First-principles data

compound & symmetry & system & functional & remark & result \\
\hline
ZrTiZn4 & F-43m & (111) surface & r²SCAN & - & γ$_{surf}$ 1.7 J/m^2 \\
GePoO$_4$ & I4$_1$/amd, No. 141 & germanium-site gallium (Ga$_{\mathrm{Ge}}$) & the study of a defect (r²SCAN, against HSE06's band edges) & - & E$_f$(defect) at E$_F$ = (E$_V$ + E$_C$)/2 for the most favorable chemical potentials -0.07 eV \\
W$_3$NiB$_3$ & Cmcm, No. 63 & - & r²SCAN & - & crystal density 14.85 g/cm^3; decomposition energy ΔE$_d$ (compound minus competing phases) -8 meV atom⁻¹; cohesive energy 7.17 eV atom⁻¹; DOS at the Fermi level 0.28 per eV per atom \\
TaN2H2 & R3m & - & r²SCAN+rVV10 & - & G 63 GPa; E-modulus 152 GPa \\
Cu3Al4O8 & P21/c & (10-1) surface & r²SCAN+U & - & WF 6.0 eV \\
BeSb$_2$ & C2/c, No. 15 & - & r²SCAN+rVV10 & - & cell volume per atom 26 A^3/atom \\
PdV2O6 & P-1 & (010) surface & r²SCAN+U+rVV10 & - & γ$_{surf}$ 0.9 J/m^2 \\
LaTa$_3$W$_2$MoS$_{12}$ & P$\bar{1}$, No. 2 & - & r²SCAN+rVV10 & - & net spin moment 0.0 μB/atom \\
La$_5$In$_3$O(112) & I4/mcm, No. 140 & - & RPBE & - & RPBE adsorption energy of N -2.15 eV \\
Cd$_4$(OH)S$_3$Cl(001) & P2$_1$/m, No. 11 & - & r²SCAN+rVV10 & - & semilocal IP 7.25 eV; electron affinity at the semilocal level 5.51 eV \\
γ-copper(I) bromide(311) & - & - & r²SCAN+rVV10 & may be polar & γ$_{surf}$ 0.3 J/m^2 \\
Si$_7$C$_5$ & Pmc2$_1$, No. 26 & - & HSE06 & - & calculated band-gap energy 0.0 eV \\
BaMg$_3$Al$_2$Ge$_2$O$_{10}$F$_2$ & C2, No. 5 & - & HSE06 & - & net spin moment 0.0 μB/atom \\
GeAs & C2/c & - & r²SCANh & - & net spin moment 0.0 μB/atom \\
ZnGe$_2$P$_2$ & I4$_1$/amd, No. 141 & - & r²SCAN & - & net spin moment 0.0 μB/atom \\
In$_{15}$IrSi$_8$O$_{40}$ & P2, No. 3 & - & r²SCANh & - & calculated band-gap energy 2.0 eV \\